DFT results

TlSbO4 (Cmmm), (100) surface, 13.7 Å film by r2SCAN -> WF 7.36 eV
YAuBi₂, (101)-oriented film, t_film ≈ 8 Å, surface ∥ parent {112}_tet by PBEsol -> WF 4.18 eV
tetragonal HfTiAuCu(110) slab (No. 99), 9.3 Å thick film by PBEsol -> WF 4.37 eV
V₃W₃Cr₂, (010)-oriented film, ~8 Å thick ({110} of the parent tetragonal lattice), outermost V replaced by Mo by r2SCAN -> WF 4.82 eV